With HISS, we obtain for the (110) surface of Mg3RhCu2 (space group P4/mmm) (11.1 Å film) a work function Φ of 4.1 eV. With DFT-PBEsol, we obtain for the (110) surface of Mg4ScZn5 (space group P4/mmm) (4.6 Å film) (remark: doubtful: the cells may differ in a second way, such as a distortion that only some of them made, so their differences needn't come from the stated change) a work function Φ of 3.6 eV. With DFT-HSE06, we obtain for a (100) film of Y2Pd2In (about 8 Å thick) a work function Φ of 3.0 eV. Calculations on the (11-20) surface plane of hexagonal Nb4GaC2P (space group P-6m2, #187) (d_slab = 8.0 Å) with v2-sregTM yield a work function Φ of 3.8 eV. With DFT-r2SCAN, we obtain for the (101) surface plane of tetragonal Ir5Pt (space group P4/mmm, #123) (d_slab = 10.6 Å) a work function Φ of 5.1 eV. Calculations on the (001) surface plane of cubic cobalt diselenide (CoSe2) (space group Fd-3m, #227) (d_slab = 9.6 Å) with DFT-r2SCAN yield a work function Φ of 5.4 eV. With DFT-PBEsol, we obtain for the (001) surface plane of tetragonal LaPb (space group I41/amd, #141) (d_slab = 16.6 Å) a work function Φ of 3.0 eV. With DFT-PBEsol, we obtain for the (010) surface plane of monoclinic Ca3Co4Ga2 (space group C2/m, #12) (d_slab = 4.1 Å) a work function Φ of 2.7 eV. With DFT-PBEsol, we obtain for the (100) surface plane of monoclinic Rh3NiB2 (space group C2/m, #12) (d_slab = 16.4 Å) a work function Φ of 4.9 eV. Calculations on the (10-10) surface plane of hexagonal TiRhAs (space group P-62m, #189) (d_slab = 16.7 Å) with r²SCAN+SOC yield a work function Φ of 3.9 eV. Calculations on the (100) surface plane of tetragonal SrMg2AuGa (space group I4mm, #107) (d_slab = 6.6 Å) with DFT (LDA) yield a work function Φ of 3.5 eV. Calculations on a (110) film of Y2NiIn (about 7 Å thick (on the ordered crystal's own axes), with Ga for the outermost In) with DFT-HSE06 yield a work function Φ of 3.2 eV.